Relaxed structures from a DFT study of Mn on B's site at the B core of the 30° Shockley partial in BP (F-43m)

They can include metastable forms and reference structures, such as a clean host or a free molecule. Learned potentials proposed many of the starting structures, and made any amorphous part.

The defect in the dipole's cell (B287MnP288, net moment 4 μB), relaxed in r2SCAN:
576
Lattice="17.1489 -15.7539 0.7958 16.2748 15.7539 -0.6512 0 0 12.8304" pbc="T T T"
P 10.004 7.542 -0.246
B 11.875 8.194 -0.155
B 22.998 8.175 -0.19
P 13.765 4.91 -0.101
P 19.33 4.905 -0.078
B 15.62 5.561 -0.079
B 21.173 5.562 -0.116
P 15.605 7.526 -0.093
P 21.156 7.517 -0.13
B 17.46 8.175 -0.088
P 17.466 10.138 -0.068
P 11.891 10.172 -0.136
B 13.768 10.81 -0.076
B 19.318 10.786 -0.085
P 17.524 2.287 -0.015
B 13.81 2.944 -0.047
B 19.351 2.945 -0.041
P 19.343 12.749 -0.035
P 13.815 12.778 -0.014
B 15.69 13.431 0.011
P 10.331 -0.37 0.145
P 15.781 -0.335 0.086
B 12.122 0.312 0.075
B 17.608 0.322 0.067
B 10.365 -2.348 0.242
B 21.466 -2.278 0.215
P 23.419 -5.545 0.362
B 8.579 -5.034 0.379
P 8.579 -3.122 0.374
P 25.288 -2.852 0.408
P 6.721 -5.64 0.472
B 25.289 -4.858 0.451
B 4.907 -2.353 0.573
B 27.203 -2.235 0.728
P 4.959 -0.357 0.704
B 3.179 0.33 0.786
P 32.969 -0.336 0.925
B 31.153 0.339 0.967
P 3.37 2.309 0.956
P 25.947 2.371 1.049
B 5.268 2.951 1.031
P 27.37 -0.253 1.092
B 27.718 3.026 1.132
P 5.308 4.923 1.101
P 27.649 4.966 1.234
B 7.189 5.554 1.256
B 9.069 8.217 1.324
P 9.143 2.239 1.43
P 10.96 4.903 1.424
B 23.954 5.562 1.381
P 23.933 7.517 1.384
B 10.998 2.929 1.49
B 22.109 2.952 1.507
P 16.555 4.905 1.534
P 22.11 4.907 1.476
B 12.821 5.564 1.483
B 18.401 5.557 1.525
P 12.811 7.536 1.465
P 18.385 7.517 1.512
B 14.675 8.183 1.506
B 20.232 8.166 1.484
P 20.232 10.121 1.499
P 14.688 10.151 1.528
B 16.551 10.8 1.545
P 7.674 -0.547 1.598
B 20.385 0.324 1.644
P 14.754 2.286 1.583
P 20.288 2.291 1.556
B 16.595 2.942 1.581
P 16.592 12.766 1.602
B 18.449 13.422 1.595
P 14.98 -13.431 1.744
B 16.835 -12.771 1.743
P 13.02 -0.345 1.712
P 18.559 -0.335 1.673
P 24.056 -0.26 1.678
B 9.382 0.289 1.715
B 14.848 0.322 1.682
P 16.876 -10.806 1.802
B 18.735 -10.154 1.821
B 13.206 -10.135 1.84
P 18.748 -8.187 1.846
B 15.042 -7.529 1.839
P 15.021 -5.571 1.831
B 16.863 -4.916 1.822
P 11.286 -2.985 1.847
P 16.816 -2.954 1.776
B 13.108 -2.309 1.788
B 18.656 -2.299 1.775
P 13.2 -8.184 1.865
B 20.611 -7.535 1.888
P 20.6 -5.564 1.873
B 11.319 -4.945 1.885
B 22.462 -4.898 1.931
P 22.423 -2.925 1.869
B 24.283 -2.22 1.925
B 25.732 0.634 1.917
P 24.354 -8.207 2.03
B 9.503 -7.578 1.967
P 9.491 -5.634 1.974
B 7.649 -2.444 1.965
P 26.23 -5.542 2.098
B 5.8 -4.991 2.097
P 5.812 -3.045 2.128
B 28.112 -4.91 2.251
P 28.148 -2.933 2.318
B 6.03 0.292 2.278
B 30.053 -2.306 2.393
P 2.27 -0.344 2.372
B 0.455 0.332 2.416
P 30.239 -0.327 2.558
B 28.457 0.354 2.634
P 6.217 2.258 2.627
P 28.509 2.341 2.762
B 8.131 2.868 2.941
P 8.133 4.872 2.904
B 26.725 5.599 2.871
Mn 24.999 2.648 2.95
P 24.897 4.933 2.965
B 10.004 5.551 2.993
P 10.004 7.543 2.962
B 23.006 8.16 3.01
P 11.955 2.275 3.141
P 13.763 4.908 3.107
P 19.335 4.903 3.128
B 15.618 5.56 3.128
B 21.178 5.557 3.086
P 15.605 7.525 3.114
P 21.16 7.512 3.074
B 11.874 8.196 3.053
B 17.46 8.175 3.118
P 17.47 10.139 3.138
P 11.889 10.176 3.073
B 13.765 10.812 3.133
B 19.324 10.789 3.12
B 23.016 0.292 3.23
P 22.841 2.237 3.17
P 17.538 2.286 3.196
B 13.805 2.941 3.163
B 19.371 2.942 3.174
P 13.809 12.779 3.198
P 19.359 12.754 3.168
B 15.683 13.432 3.222
P 17.737 -13.437 3.335
P 21.252 -0.368 3.289
P 15.798 -0.335 3.291
B 12.062 0.311 3.304
B 17.628 0.322 3.273
B 14.077 -12.759 3.38
B 19.608 -12.776 3.362
P 14.108 -10.799 3.432
P 19.656 -10.81 3.427
B 15.957 -10.15 3.417
P 15.963 -8.188 3.44
B 17.813 -7.537 3.446
P 17.795 -5.576 3.435
B 14.09 -4.921 3.435
P 14.046 -2.962 3.393
P 19.592 -2.971 3.405
B 15.878 -2.299 3.369
B 21.426 -2.312 3.429
P 10.23 -0.378 3.375
B 21.529 -10.165 3.488
P 10.44 -8.216 3.541
P 21.547 -8.189 3.509
B 12.274 -7.54 3.483
P 12.255 -5.588 3.476
B 19.643 -4.927 3.457
B 10.35 -2.335 3.453
B 23.417 -7.535 3.601
P 23.419 -5.545 3.57
B 8.555 -4.972 3.589
P 8.54 -3.01 3.588
P 25.299 -2.863 3.611
P 6.721 -5.64 3.676
B 25.292 -4.863 3.656
B 4.94 -2.355 3.777
B 27.222 -2.247 3.914
P 5.08 -0.376 3.885
B 3.252 0.321 3.964
B 25.753 0.623 3.981
P 27.448 -0.269 4.174
P 32.947 -0.335 4.152
B 31.128 0.339 4.199
P 3.383 2.302 4.155
B 5.276 2.942 4.227
P 5.313 4.919 4.303
B 27.67 3.044 4.441
P 27.64 4.974 4.46
B 7.192 5.552 4.461
B 9.068 8.218 4.532
P 9.117 2.229 4.646
P 10.954 4.897 4.633
B 23.948 5.559 4.593
P 23.931 7.514 4.595
B 10.986 2.921 4.699
P 16.555 4.905 4.74
P 22.101 4.907 4.686
B 12.818 5.56 4.69
B 18.401 5.557 4.73
P 12.81 7.533 4.672
P 18.384 7.516 4.718
B 14.675 8.181 4.712
B 20.23 8.165 4.688
P 14.689 10.149 4.734
P 20.229 10.119 4.706
P 24.136 -0.259 4.777
P 14.756 2.286 4.787
P 20.262 2.288 4.814
B 16.596 2.942 4.788
B 22.066 2.953 4.775
B 16.553 10.799 4.751
P 16.596 12.764 4.805
B 18.455 13.421 4.796
P 13.037 -0.345 4.901
P 18.546 -0.338 4.904
B 14.858 0.322 4.877
B 20.365 0.321 4.884
P 25.932 2.33 4.853
P 14.974 -13.431 4.964
B 16.831 -12.77 4.954
P 16.873 -10.806 5.012
B 18.733 -10.152 5.031
P 15.019 -5.572 5.041
B 16.861 -4.918 5.031
P 11.289 -2.987 5.047
P 16.813 -2.956 4.988
B 13.111 -2.309 4.99
B 18.651 -2.301 4.988
B 9.273 0.277 4.983
B 13.202 -10.136 5.059
P 13.199 -8.185 5.077
P 18.748 -8.186 5.055
B 15.04 -7.53 5.05
B 20.611 -7.533 5.097
P 20.601 -5.562 5.08
B 11.321 -4.947 5.085
B 22.466 -4.895 5.139
P 22.431 -2.92 5.072
B 24.302 -2.215 5.118
P 24.354 -8.208 5.237
B 9.502 -7.582 5.158
P 9.492 -5.638 5.159
P 26.228 -5.541 5.307
B 5.795 -4.996 5.304
B 7.623 -2.437 5.26
P 5.799 -3.053 5.351
B 28.108 -4.905 5.462
P 28.141 -2.925 5.533
B 30.042 -2.303 5.606
P 2.299 -0.345 5.557
B 0.483 0.332 5.605
B 5.915 0.31 5.55
P 7.614 -0.543 5.662
P 30.162 -0.32 5.787
P 6.193 2.27 5.848
B 28.321 0.374 5.865
P 28.53 2.348 6.003
P 8.129 4.875 6.114
B 26.707 5.606 6.09
B 8.122 2.876 6.152
P 24.867 4.945 6.194
B 10.003 5.551 6.201
P 10.004 7.542 6.168
B 22.997 8.174 6.211
P 11.964 2.277 6.345
P 23.057 2.314 6.344
B 24.868 2.993 6.304
P 13.765 4.91 6.314
P 19.327 4.904 6.337
B 15.619 5.561 6.335
B 21.169 5.564 6.292
P 15.605 7.526 6.321
P 21.154 7.517 6.281
B 11.875 8.194 6.259
B 17.459 8.175 6.326
P 17.466 10.138 6.346
P 11.891 10.172 6.277
B 13.768 10.81 6.337
B 19.318 10.786 6.327
B 23.201 0.362 6.416
P 17.517 2.286 6.415
B 13.81 2.944 6.369
B 19.34 2.943 6.398
P 19.343 12.749 6.378
P 13.816 12.777 6.4
B 15.692 13.43 6.424
P 17.746 -13.438 6.538
P 15.78 -0.337 6.505
P 21.357 -0.32 6.48
B 12.122 0.312 6.49
B 17.606 0.321 6.488
B 14.099 -12.763 6.607
B 19.616 -12.779 6.563
P 14.111 -10.801 6.646
P 19.66 -10.812 6.631
B 15.959 -10.147 6.628
P 15.966 -8.185 6.649
P 17.802 -5.567 6.643
B 14.084 -4.922 6.644
P 14.04 -2.961 6.603
P 19.611 -2.947 6.611
B 15.872 -2.3 6.579
B 21.462 -2.281 6.634
P 10.331 -0.371 6.56
B 21.532 -10.168 6.694
P 21.549 -8.191 6.715
B 12.266 -7.54 6.693
B 17.818 -7.531 6.655
P 12.247 -5.586 6.685
B 19.655 -4.912 6.665
B 10.365 -2.348 6.656
P 10.424 -8.202 6.754
B 23.418 -7.536 6.808
P 23.418 -5.546 6.778
B 8.579 -5.035 6.789
P 8.579 -3.123 6.786
P 25.29 -2.853 6.825
P 6.721 -5.641 6.878
B 25.288 -4.858 6.865
B 4.907 -2.353 6.985
B 27.209 -2.241 7.142
P 4.96 -0.357 7.117
B 3.18 0.33 7.2
P 32.972 -0.337 7.337
B 31.158 0.339 7.381
P 3.374 2.308 7.369
B 5.271 2.95 7.445
P 27.368 -0.269 7.498
P 5.31 4.922 7.516
B 27.611 3.03 7.643
P 27.628 4.97 7.67
B 7.19 5.553 7.671
B 9.069 8.216 7.739
P 9.142 2.239 7.845
P 10.959 4.903 7.839
B 23.928 5.621 7.795
P 23.92 7.554 7.797
P 25.766 2.412 7.881
B 10.997 2.93 7.904
B 22.123 2.968 7.94
P 22.1 4.927 7.888
B 12.821 5.564 7.898
B 18.399 5.56 7.94
P 12.811 7.537 7.88
P 18.383 7.519 7.926
B 14.675 8.183 7.921
B 20.23 8.169 7.897
P 20.231 10.123 7.912
P 14.688 10.151 7.943
P 7.674 -0.547 8.011
P 14.749 2.287 8.001
P 20.298 2.296 7.993
B 16.587 2.942 8.002
P 16.552 4.906 7.95
B 16.551 10.8 7.96
P 16.593 12.765 8.017
B 18.451 13.421 8.009
P 13.019 -0.345 8.129
P 18.564 -0.331 8.094
P 24.07 -0.27 8.089
B 9.382 0.289 8.129
B 14.846 0.322 8.099
B 20.392 0.333 8.068
P 15 -13.432 8.172
B 16.849 -12.771 8.163
P 16.881 -10.806 8.219
B 18.738 -10.153 8.237
P 15.021 -5.571 8.247
B 16.864 -4.914 8.238
P 16.818 -2.952 8.193
B 13.108 -2.308 8.204
B 18.66 -2.294 8.192
B 13.196 -10.138 8.265
P 13.196 -8.185 8.284
P 18.751 -8.185 8.262
B 15.04 -7.529 8.257
B 20.612 -7.534 8.304
P 20.602 -5.562 8.288
B 11.319 -4.941 8.3
B 22.462 -4.898 8.348
P 11.286 -2.983 8.262
P 22.427 -2.926 8.283
B 24.28 -2.227 8.341
P 24.355 -8.208 8.445
B 9.498 -7.564 8.381
P 9.49 -5.624 8.388
B 7.649 -2.443 8.378
B 25.76 0.541 8.402
P 26.232 -5.544 8.512
B 5.799 -4.988 8.506
P 5.811 -3.044 8.54
B 28.115 -4.914 8.666
P 28.154 -2.94 8.733
B 6.03 0.291 8.692
B 30.058 -2.309 8.807
P 2.273 -0.346 8.787
B 0.459 0.331 8.83
P 30.25 -0.33 8.969
B 28.472 0.346 9.044
P 6.217 2.257 9.042
P 28.533 2.34 9.18
P 8.133 4.871 9.319
B 26.704 5.622 9.292
B 8.131 2.867 9.356
B 24.835 3.134 9.391
P 24.841 5.028 9.386
B 10.004 5.551 9.408
P 10.004 7.543 9.377
B 22.997 8.186 9.426
P 23.052 2.339 9.539
P 13.762 4.909 9.523
P 19.333 4.908 9.544
B 15.617 5.562 9.544
B 21.173 5.569 9.502
P 15.604 7.526 9.529
P 21.155 7.523 9.49
B 11.875 8.195 9.469
B 17.46 8.177 9.534
P 11.89 10.174 9.489
B 13.766 10.811 9.549
B 19.324 10.789 9.535
B 23.088 0.36 9.641
P 11.952 2.276 9.557
P 17.536 2.289 9.614
B 13.8 2.942 9.579
B 19.371 2.947 9.592
P 17.469 10.14 9.553
P 13.811 12.778 9.613
P 19.359 12.754 9.584
B 15.686 13.43 9.637
P 17.753 -13.438 9.749
P 15.799 -0.333 9.707
P 21.299 -0.313 9.703
B 12.061 0.313 9.719
B 17.63 0.325 9.689
B 14.095 -12.757 9.792
B 19.618 -12.777 9.776
P 14.115 -10.798 9.847
P 19.661 -10.81 9.841
B 15.963 -10.145 9.831
P 14.047 -2.96 9.809
P 19.609 -2.947 9.82
B 15.879 -2.297 9.785
B 21.455 -2.277 9.842
P 10.229 -0.376 9.79
B 21.531 -10.164 9.903
P 15.967 -8.183 9.855
P 21.549 -8.188 9.924
B 12.269 -7.536 9.899
B 17.819 -7.53 9.861
P 12.254 -5.583 9.892
P 17.802 -5.567 9.851
B 14.09 -4.92 9.851
B 19.654 -4.912 9.872
B 10.349 -2.333 9.868
P 10.43 -8.198 9.959
B 23.419 -7.535 10.016
P 23.421 -5.546 9.985
B 8.553 -4.965 10.005
P 8.539 -3.005 10.004
P 25.304 -2.866 10.025
P 6.715 -5.624 10.092
B 25.294 -4.864 10.07
B 4.94 -2.357 10.192
B 27.235 -2.255 10.331
P 5.081 -0.377 10.301
B 25.8 0.536 10.288
B 3.253 0.32 10.38
P 27.482 -0.286 10.599
P 32.952 -0.337 10.567
B 31.136 0.338 10.612
P 3.386 2.301 10.571
B 5.277 2.941 10.644
P 5.314 4.918 10.719
P 25.796 2.405 10.836
B 27.631 3.036 10.802
P 27.636 4.973 10.86
B 7.192 5.552 10.877
B 9.069 8.218 10.948
P 10.954 4.898 11.049
B 23.93 5.624 11.015
P 23.921 7.555 11.016
P 9.116 2.23 11.062
B 10.984 2.921 11.115
B 22.129 2.968 11.148
P 22.101 4.928 11.102
B 12.818 5.561 11.107
B 18.401 5.559 11.147
P 12.81 7.534 11.088
P 18.383 7.518 11.134
B 14.675 8.182 11.129
B 20.229 8.167 11.107
P 20.228 10.12 11.124
P 24.181 -0.263 11.185
P 14.753 2.287 11.201
P 20.302 2.297 11.203
B 16.591 2.943 11.201
P 16.554 4.906 11.156
P 14.689 10.149 11.15
B 16.553 10.799 11.167
P 16.596 12.764 11.221
B 18.456 13.421 11.212
P 13.036 -0.343 11.316
P 18.558 -0.33 11.316
B 14.857 0.323 11.291
B 20.381 0.334 11.293
P 15.003 -13.432 11.362
B 16.85 -12.77 11.361
P 16.881 -10.805 11.424
B 18.738 -10.15 11.445
B 16.865 -4.913 11.446
P 16.818 -2.951 11.402
B 13.112 -2.307 11.405
B 18.659 -2.293 11.401
B 9.273 0.277 11.4
B 13.201 -10.135 11.465
P 13.198 -8.183 11.49
P 18.751 -8.183 11.469
B 15.041 -7.528 11.463
B 20.613 -7.53 11.512
P 15.021 -5.57 11.455
P 20.605 -5.558 11.495
B 11.321 -4.941 11.501
P 11.29 -2.983 11.462
P 22.439 -2.916 11.485
B 24.304 -2.219 11.53
B 9.499 -7.565 11.577
P 9.492 -5.626 11.576
B 22.468 -4.893 11.552
P 24.355 -8.208 11.652
P 26.229 -5.541 11.723
B 5.794 -4.993 11.725
B 7.623 -2.436 11.677
P 5.798 -3.051 11.77
B 28.109 -4.907 11.88
P 28.144 -2.927 11.951
B 30.044 -2.304 12.022
P 2.299 -0.346 11.973
B 0.483 0.331 12.021
B 5.915 0.31 11.967
P 7.613 -0.543 12.08
P 30.17 -0.322 12.204
B 28.334 0.373 12.278
P 6.192 2.27 12.265
P 28.557 2.344 12.344
B 24.889 2.988 12.462
P 8.128 4.875 12.53
B 26.713 5.606 12.491
B 8.121 2.876 12.569
P 24.874 4.944 12.566
B 10.002 5.552 12.617
P 23.083 2.317 12.735
B 23.219 0.365 12.818
P 11.964 2.277 12.76
P 21.367 -0.316 12.889
P 17.747 -13.438 12.953
B 14.113 -12.763 12.973
B 19.616 -12.779 12.98
P 14.117 -10.8 13.047
P 19.66 -10.812 13.046
B 15.963 -10.146 13.036
P 14.041 -2.96 13.017
P 19.614 -2.945 13.025
B 15.873 -2.299 12.992
B 21.532 -10.168 13.109
P 15.968 -8.184 13.062
P 21.549 -8.19 13.13
B 12.268 -7.539 13.106
B 17.819 -7.53 13.068
P 12.249 -5.585 13.099
P 17.804 -5.566 13.057
B 14.085 -4.921 13.058
B 19.657 -4.91 13.079
P 10.427 -8.202 13.164
B 23.418 -7.535 13.223
